Simulation summary

Calculations on Cl substituting for O (next to 6 Mg) in LiMg6MnO8 in P4/mmm (1 in 16) with DFT-PBEsol yield a substitutional energy of 4.77 eV. With DFT-PBEsol, we obtain for a (001)-oriented surface of PdNiGeSi in P21, No. 4 (5.6 Å film) an E_surf of 1.05 J m⁻². With DFT-PBE, we obtain for delta′-NbN an a-axis length of 2.983 angstrom and a c lattice constant of 5.564 angstrom. Measurements on NbN (P63/mmc) find a = 2.968, c = 5.549 Å (δ', anti-NiAs type, 298 K). With DFT-PBEsol, we obtain for the (10-10) surface of Sr2MgH6 in P-3m1 (9.4 Å film) an E_vac − E_CBM of 1.24 eV.